1. interstitial H in amorphous InGaZnO4 (cooled at 270 K/ps), charge +1, as a hydroxyl whose O is bonded to Ga at 2.02 Å, Zn at 2.07 Å, In at 2.23 Å, with the next O 2.02 Å from H: DFT-r2SCAN (remark: a learned potential made the glass; this method's wavenumbers just missed their lab check) harmonic vibrational frequency of the O-H stretch 3576 cm⁻¹, oxygen–hydrogen bond length 0.974 Å, Bader charge of H 0.61 e